DFT results

Calculations on Pd3Cd (space group Pm-3m) with DFT (PBEsol) yield a mean atomic volume of 15 Å3/atom.

Calculations on Ca$_{2}$Pt$_{2}$Hg (space group Immm) with hybrid DFT (HSE06) yield a lowest q = 0 optical phonon frequency ν$_{opt}$ (minus sign if imaginary) of 55.70 cm^-1.

With MACE-MPA-0 (machine-learned potential), we obtain for Ru3Pt2Ni (space group C2/m) an incompressibility of 275 GPa.

With SOGGA, we obtain for Sc$_{2}$V$_{2}$O$_{7}$ (space group C2/m) (spin polarisation off) a mean atomic volume of 12 Å3/atom.

Calculations on In$_{2}$AlPAs$_{2}$ (space group Pm) (fixed In$_{2}$GaPAs$_{2}$ cell) with r2SCAN+rVV10 yield a theoretical minimum direct band gap of 0.885 eV.

Calculations on Mn$_{2}$NiSn (space group P4/mmm) with MACE-MPA-0 (machine-learned potential) yield a formation energy from the elements of 0.0 eV per atom.

Calculations on NiRuF$_{6}$ (space group P312) with r2SCAN-L yield a theoretical energy gap of 0.0 eV.

With hybrid DFT (HSE06), we obtain for Al$_{2}$SbBi (space group R$\bar{3}$m) a DOS near E$_{F}$ (about ±0.2 eV) of 0.427 states/eV per atom and an avg. Fermi velocity v$_{F}$ of 9.408 10⁵ m/s.

Calculations on Ba$_{4}$CoAu (space group C2/m) with DFT (LDA) yield a formation energy from the elements of 0.0 eV per atom.

With EAM (force field), we obtain for Zr$_{2}$TiCo$_{3}$Cu$_{6}$ (space group Fmmm) (biaxially strained by -1.6% in the (001) plane) (remark: doubtful: it relaxed to a cell whose proportions differ from the given one's by over 8%) an energy difference ΔE with respect to the unstrained lattice of 4.797 meV/atom and a mean biaxial stress (tension positive) of -3.633 GPa.

With r2SCAN+rVV10, we obtain for W$_{2}$Mo$_{2}$SeTe$_{7}$ (space group Cm) a lattice parameter a of 28.92 angstrom, a unit-cell edge length b of 3.514 angstrom, a lattice constant c of 6.089 angstrom, a theoretical density of 8.411 g/cm3, a nearest-neighbor distance averaged over all atoms of 2.679 angstrom and a ∠(a, c) of the conventional cell of 102.1 °.

Calculations on Ti$_{3}$Ru$_{2}$Ir (space group I4/mmm) (I4/mmm ordered phase, 67% dissimilar pairs) with DFT (r2SCAN) yield a theoretical density of 10.22 g/cm3, a nearest-neighbor distance averaged over all atoms of 2.656 angstrom, a lattice parameter a of 4.351 angstrom and a lattice constant c of 18.47 angstrom.